Relaxed structures from a DFT study of an O vacancy near the interface of orthorhombic HfO2(100) on amorphous SiO2

They can include metastable forms and reference structures, such as a clean host or a free molecule. Learned potentials proposed many of the starting structures, and made any amorphous part.

A periodic cell (Hf100O347Si74, charge +1, net moment 1 μB), relaxed in HSE06:
521
Lattice="11.312 11.2991 0 -11.2096 11.2991 0 0 0 25.829" pbc="T T T"
O -1.615 7.973 0.011
O -0.094 10.223 0.043
O -1.567 19.271 0.014
O -0.044 21.522 0.04
O 2.872 6.012 0.159
O -6.323 7.645 0.217
O 4.938 7.645 0.218
O -4.494 12.377 0.152
O 6.764 12.379 0.151
O 2.922 17.311 0.162
O 0.339 6.764 0.325
O -4.023 8.844 0.262
O 7.237 8.845 0.269
O -1.936 13.209 0.299
O 9.322 13.209 0.295
O 0.387 18.061 0.33
O -8.814 10.918 0.385
O 2.448 10.919 0.389
O -6.34 15.446 0.428
O 4.917 15.446 0.431
Hf -2.185 4.115 0.949
Hf 1.089 4.957 0.949
Hf -8.809 13.133 0.941
Hf 2.453 13.135 0.943
Hf -2.134 15.413 0.952
Hf 1.139 16.254 0.95
Hf -7.716 9.289 1.076
Hf 3.547 9.289 1.078
Hf -0.009 8.571 1.188
Hf 0.04 19.872 1.19
Hf 4.618 5.877 1.283
Hf -4.455 10.682 1.254
Hf 6.804 10.686 1.256
Hf 4.668 17.177 1.285
Hf -3.067 7.378 1.398
Hf -0.786 11.907 1.433
Hf 10.473 11.907 1.429
Hf -5.329 14.09 1.354
Hf 5.932 14.091 1.356
Hf -3.016 18.679 1.404
O -0.395 3.702 1.847
O -2.504 10.707 1.755
O 8.754 10.706 1.754
O -6.987 12.902 1.787
O 4.273 12.903 1.79
O -4.71 6.19 1.882
O 1.854 8.43 1.898
O -0.345 15.002 1.853
O -4.659 17.488 1.883
O 1.903 19.729 1.898
O 0.94 1.091 2.448
O 2.015 3.391 2.434
O -5.948 10.053 2.394
O 5.315 10.057 2.402
O -3.54 14.621 2.42
O 7.722 14.623 2.421
O 2.065 14.691 2.435
O 0.993 12.391 2.454
O -2.406 5.591 2.574
O -7.11 7.877 2.639
O -1.374 7.903 2.552
O 4.154 7.879 2.642
O -2.357 16.89 2.582
O -1.323 19.202 2.557
O 3.214 5.569 2.655
O -0.266 10.19 2.676
O -4.744 12.31 2.725
O 6.515 12.315 2.722
O 3.268 16.865 2.66
O -0.217 21.488 2.672
O 0.724 6.121 2.946
O -3.781 8.642 2.983
O 7.48 8.637 2.992
O -8.244 10.682 3.023
O 3.018 10.684 3.031
O -5.917 15.295 3.037
O 5.346 15.29 3.04
O 0.773 17.418 2.951
O -1.493 1.621 3.11
O -1.44 12.921 3.115
Hf 0.259 2.835 3.602
Hf -4.229 5.092 3.637
Hf 2.417 7.298 3.604
Hf -6.62 11.807 3.59
Hf 4.644 11.812 3.597
Hf 0.315 14.135 3.606
Hf -4.179 16.393 3.638
Hf 2.465 18.592 3.604
Hf -2.021 9.654 3.702
Hf 9.237 9.658 3.706
Hf -5.628 8.551 3.948
Hf 3.417 4.056 4
Hf -0.993 6.274 4.008
Hf 5.633 8.559 3.957
Hf -10.002 10.832 3.971
Hf 1.262 10.835 3.976
Hf -3.287 13.103 4.011
Hf 7.972 13.106 4.012
Hf 3.473 15.354 4.01
Hf -0.944 17.576 4.012
O -0.956 4.221 4.52
O -5.454 6.499 4.481
O 5.81 6.502 4.49
O 1.251 8.751 4.504
O -3.181 11.054 4.535
O 8.069 11.055 4.531
O -7.714 13.265 4.465
O 3.536 13.261 4.469
O -0.905 15.519 4.526
O 1.303 20.047 4.507
O 0.513 1.281 5.015
O -1.723 8.072 5.043
O -6.209 10.31 5.007
O 5.049 10.318 5.018
O 0.562 12.583 5.025
O -3.934 14.85 5.042
O -1.68 19.372 5.05
O 2.745 5.804 5.111
O 7.329 14.854 5.052
O 2.792 17.102 5.113
O 1.673 3.534 5.208
O -2.823 5.803 5.197
O -7.33 8.047 5.238
O 3.926 8.054 5.237
O 1.721 14.835 5.216
O -2.773 17.101 5.209
O -0.535 21.635 5.246
O -0.588 10.338 5.258
O -5.048 12.585 5.309
O 6.209 12.594 5.307
O 0.175 6.509 5.724
O -4.329 8.79 5.67
O 6.919 8.788 5.686
O -8.802 11.044 5.713
O 2.451 11.046 5.723
O 4.707 15.549 5.721
O -6.556 15.553 5.717
O 0.222 17.809 5.728
O -2.078 13.319 5.763
O 9.182 13.32 5.752
Hf 0.079 8.591 6.25
Hf -4.434 10.832 6.25
Hf -2.189 4.067 6.273
Hf 4.556 6.327 6.256
Hf 6.824 10.852 6.264
Hf -8.921 13.088 6.254
Hf 2.345 13.091 6.265
Hf -2.135 15.367 6.272
Hf 4.608 17.617 6.26
Hf 0.122 19.894 6.25
Hf 1.363 5.108 6.642
Hf -3.171 7.392 6.574
Hf -7.626 9.631 6.589
Hf 3.636 9.64 6.598
Hf -0.883 11.922 6.597
Hf 10.37 11.923 6.595
Hf -5.394 14.168 6.62
Hf 5.887 14.166 6.648
Hf 1.411 16.412 6.645
Hf -3.128 18.694 6.584
O -4.861 6.21 7.107
O 1.916 8.517 7.129
O -4.811 17.487 7.121
O 1.962 19.816 7.13
O -0.361 3.96 7.164
O -2.631 10.816 7.195
O 8.638 10.788 7.163
O -7.105 13.037 7.179
O 4.162 13.038 7.185
O -0.317 15.269 7.179
O 0.827 1.129 7.579
O -1.398 7.933 7.625
O -5.874 10.2 7.628
O 5.39 10.206 7.642
O 0.871 12.44 7.598
O -1.35 19.219 7.63
O 3.156 5.63 7.678
O -3.62 14.719 7.672
O 7.659 14.727 7.702
O 3.194 16.944 7.681
O -2.513 5.663 7.81
O -6.994 7.946 7.838
O 4.27 7.94 7.831
O -0.269 10.175 7.809
O -2.47 16.95 7.836
O -0.217 21.467 7.799
O 1.988 3.374 7.91
O -4.734 12.438 7.935
O 6.548 12.455 7.944
O 2.036 14.68 7.91
O 0.779 6.234 8.336
O -3.756 8.542 8.312
O 7.5 8.529 8.326
O 0.816 17.531 8.35
O -1.52 1.738 8.414
O -8.196 10.77 8.364
O 3.065 10.778 8.363
O -1.48 13.075 8.445
O -5.95 15.213 8.429
O 5.29 15.245 8.414
Hf 0.185 2.864 8.919
Hf -4.337 5.196 8.886
Hf 2.509 7.39 8.852
Hf -2.064 9.685 8.861
Hf 9.188 9.701 8.856
Hf -6.521 11.925 8.925
Hf 4.772 11.939 8.932
Hf 0.236 14.179 8.929
Hf -4.294 16.482 8.885
Hf 2.551 18.703 8.856
Hf -10.05 10.777 9.132
Hf 1.223 10.778 9.138
Hf -1.082 6.376 9.153
Hf -3.36 13.192 9.223
Hf -1.038 17.694 9.162
Hf 3.419 4.012 9.326
Hf -5.573 8.678 9.265
Hf 5.678 8.676 9.268
Hf 7.952 13.217 9.325
Hf 3.468 15.325 9.322
O 1.229 8.725 9.642
O 1.255 20.024 9.645
O -5.568 6.591 9.675
O 5.692 6.575 9.672
O -0.98 4.32 9.812
O 8.238 11.219 9.94
O -0.951 15.602 9.853
O -2.91 11.297 9.982
O -7.684 13.247 9.979
O 3.554 13.25 9.965
O 0.631 1.215 10.087
O 0.627 12.509 10.114
O 2.742 5.8 10.236
O -1.683 8.11 10.198
O -6.089 10.443 10.223
O 5.131 10.435 10.234
O 2.773 17.117 10.238
O -1.645 19.435 10.212
O -0.578 10.292 10.342
O -0.545 21.638 10.334
O -2.875 5.942 10.366
O -3.779 14.907 10.402
O 7.327 15 10.385
O -2.847 17.266 10.391
O -7.379 8.176 10.506
O 3.879 8.161 10.502
O 1.615 3.522 10.599
O -5.03 12.757 10.592
O 6.202 12.756 10.586
O 1.645 14.827 10.597
O 6.968 8.936 10.94
O -4.212 8.983 10.913
O 0.02 6.525 10.991
O -6.509 15.594 11.012
O 4.688 15.599 11.028
O 0.031 17.825 11.012
O -2.158 2.198 11.137
O -8.999 10.811 11.092
O 2.25 10.825 11.095
Hf 4.458 6.382 11.411
Hf 0.142 8.594 11.407
Hf 4.498 17.687 11.413
Hf 0.173 19.932 11.418
Hf -2.25 4.256 11.472
Hf -9.049 12.841 11.492
Hf 2.217 12.856 11.488
Hf -2.195 15.661 11.511
Hf 6.706 10.943 11.637
Hf -4.539 10.96 11.649
Hf -1.199 11.687 11.628
Hf 9.997 11.708 11.654
Hf 1.246 5.237 11.832
Hf -3.051 7.532 11.796
Hf 1.293 16.552 11.827
Hf -3.016 18.875 11.824
O -4.892 6.367 12.124
Hf -5.305 14.339 12.096
Hf 5.942 14.347 12.078
O -4.835 17.65 12.143
O 1.833 8.212 12.273
Hf -7.923 9.467 12.286
Hf 3.354 9.478 12.27
O 1.869 19.503 12.267
O -0.441 3.979 12.492
O -0.413 15.266 12.493
O 0.285 1.481 12.587
O 8.436 11.037 12.558
O -2.814 11.272 12.564
O 0.324 12.79 12.589
O 3.025 5.782 12.799
O -1.397 8.169 12.844
O 3.064 17.094 12.805
O -2.494 5.796 12.95
O -0.33 10.303 12.894
O -7.758 12.293 12.94
O 3.519 12.31 12.921
O -1.347 19.478 12.86
O -0.24 21.593 12.905
O -6.085 10.366 13.034
O 5.168 10.365 13.043
O -2.442 17.13 12.983
O -6.653 7.73 13.13
O 4.607 7.724 13.129
O -5.15 12.574 13.106
O 6.133 12.568 13.09
O 1.896 3.275 13.238
O 1.939 14.573 13.234
O -3.721 15.116 13.178
O 7.5 15.108 13.189
Si 0.284 2.866 13.396
Si 0.329 14.171 13.405
Si -5.166 7.234 13.535
O -3.985 8.281 13.487
O 7.266 8.262 13.532
O -6.674 14.714 13.545
O 4.581 14.711 13.549
Si 6.084 7.215 13.552
O 0.819 5.838 13.743
Si 4.833 11.818 13.745
O 0.857 17.119 13.745
Si -6.441 11.806 13.754
Si -0.95 9.254 13.989
Si -0.89 20.568 13.998
Si -3.457 5.154 14.111
O 2.728 9.853 14.136
Si -3.405 16.459 14.133
O -8.531 9.838 14.154
Si 2.295 6.111 14.287
Si 2.333 17.403 14.294
Si 3.166 3.501 14.357
Si 3.212 14.796 14.356
O -4.784 6.02 14.579
O -4.748 17.293 14.594
O -0.266 2.671 14.849
O 0.335 8.712 14.775
O 0.381 20.001 14.798
O -0.213 13.981 14.86
O 2.902 4.878 15.146
Si 1.905 8.913 15.138
O -2.076 9.591 15.095
O 9.195 9.602 15.108
O 2.94 16.168 15.148
O 2.562 7.429 15.15
O 2.601 18.716 15.163
Si 1.95 20.202 15.156
O -2.579 4.984 15.447
O -6.459 11.967 15.378
O 4.807 11.978 15.369
O -8.359 13.638 15.44
O 2.894 13.631 15.436
O -2.523 16.283 15.463
O -10.828 11.592 15.965
O 0.433 11.597 15.959
Si -0.241 1.758 16.181
Si -0.188 13.06 16.187
Si -7.121 13.122 16.339
Si 4.136 13.123 16.334
O -1.77 7.348 16.406
O -1.718 18.649 16.417
O -6.181 14.452 16.494
O 5.069 14.457 16.492
Si -2.066 8.935 16.596
O -1.738 12.858 16.584
O 9.519 12.857 16.578
Si -2.01 20.238 16.603
Si -1.877 5.766 16.692
O 1.821 9.515 16.656
Si -1.819 17.069 16.707
O 1.874 20.81 16.672
O -0.485 5.011 17.028
O -0.428 16.31 17.038
Si 0.59 10.454 17.121
Si 0.643 21.752 17.13
O 0.541 2.626 17.294
O 0.596 13.924 17.301
O -3.748 14.385 17.262
O 7.506 14.382 17.256
O -3.487 9.145 17.395
O 7.776 9.146 17.399
O -0.818 9.653 17.356
O -0.764 20.952 17.372
Si -5.204 14.894 17.704
Si 6.052 14.893 17.7
O -7.544 12.692 17.846
O 3.715 12.689 17.841
Si -2.563 13.473 17.825
Si 8.693 13.472 17.818
Si -0.226 3.806 18.094
O -2.665 5.574 18.07
Si -0.171 15.104 18.103
O -5.142 16.467 18.106
O 6.113 16.466 18.102
O -2.607 16.871 18.084
O -10.329 11.27 18.485
O 0.927 11.269 18.478
O -1.585 3.1 18.66
O -3.213 12.269 18.664
O 8.047 12.268 18.66
O -1.528 14.397 18.669
Si -4.206 8.909 18.861
Si 7.06 8.91 18.864
Si -3.96 5.808 18.967
O -5.679 14.07 19.005
O 5.579 14.068 19.001
Si -3.905 17.108 18.974
O -5.819 9.054 19.148
O 5.447 9.056 19.152
O 0.652 4.309 19.322
O -3.978 7.377 19.262
O 7.286 7.377 19.266
Si -6.973 13.159 19.309
Si 4.284 13.158 19.305
O 0.706 15.607 19.331
O 1.254 6.88 19.662
O 1.301 18.181 19.666
O -3.488 9.938 19.878
O 7.78 9.938 19.881
Si 0.328 10.919 19.938
Si -2.795 11.388 19.945
Si 8.467 11.392 19.944
Si 0.38 22.222 19.943
O -1.218 11.257 19.989
O 10.045 11.27 19.991
O 0.525 9.341 20.063
O -6.498 11.859 20.113
O 4.756 11.858 20.11
O 0.568 20.643 20.073
Si 1.148 5.419 20.35
O 3.323 13.966 20.347
O -3.826 5.061 20.384
O -8.201 8.708 20.37
O 3.066 8.704 20.371
O -7.935 13.965 20.351
O -3.773 16.36 20.391
Si 1.199 16.72 20.356
Si 1.534 8.21 20.544
Si 1.579 19.511 20.548
Si -6.596 8.78 20.568
Si 4.67 8.78 20.571
O 2.619 5.094 20.894
O 2.672 16.397 20.898
O -10.231 11.745 21.123
O 1.026 11.741 21.121
O -6.145 15.647 21.194
O 5.115 15.643 21.192
O -6.09 7.435 21.319
O 5.179 7.437 21.322
O -3.217 12.188 21.257
O 8.038 12.19 21.254
Si 3.551 3.901 21.399
Si 3.601 15.199 21.397
O 0.177 5.503 21.647
O -6.227 9.913 21.668
O 5.037 9.916 21.669
Si -6.53 11.485 21.69
Si 4.728 11.488 21.688
Si -4.644 15.916 21.672
Si 6.617 15.917 21.666
O 0.228 16.801 21.652
O 1.07 7.917 22.072
O 1.121 19.215 22.077
O -3.995 14.562 22.24
O 7.269 14.566 22.238
O -7.952 11.76 22.342
O 3.305 11.757 22.34
Si -3.973 12.968 22.409
Si 7.284 12.972 22.406
Si -9.525 11.962 22.54
Si 1.732 11.961 22.539
O -5.46 12.356 22.527
O 5.794 12.366 22.522
O -4.779 5.773 22.802
Si 0.448 6.605 22.808
O -4.726 17.07 22.808
Si 0.498 17.904 22.812
Si -5.811 7.022 22.86
Si 5.455 7.023 22.864
O 3.347 3.665 22.995
O 3.398 14.96 22.993
O 1.374 2.131 23.145
O 1.422 13.429 23.144
O 4.079 6.696 23.63
O 4.128 17.992 23.63
O -0.909 6.754 23.664
O -5.099 8.218 23.718
O 6.166 8.218 23.722
O -10.016 10.878 23.65
O 1.243 10.879 23.653
O -0.859 18.053 23.668
O 1.608 6.208 23.844
O -3.124 12.712 23.767
O 8.131 12.713 23.765
O 1.657 17.505 23.849
Si 2.5 2.845 24.108
Si 2.55 14.142 24.107
Si 2.817 6.951 24.641
Si 2.867 18.248 24.642
O -7.902 13.04 24.944
O 3.356 13.039 24.945
O 2.648 8.474 25.153
Si -5.394 8.676 25.219
Si 5.869 8.677 25.222
Si -10.114 11.063 25.232
Si 1.148 11.064 25.235
O 2.698 19.772 25.152
Si -1.116 6.429 25.25
Si -3.303 13.222 25.259
Si 7.954 13.223 25.257
Si -1.066 17.727 25.255
O 1.869 3.57 25.477
O -0.626 4.784 25.508
O 1.92 14.869 25.476
O -0.576 16.08 25.511
O -6.062 10.098 25.614
O 5.199 10.098 25.618
O -3.796 14.718 25.622
O 7.463 14.719 25.622
O 0.585 1.227 25.757
O -2.66 5.886 25.804
O 0.637 12.527 25.761
O -2.609 17.184 25.811
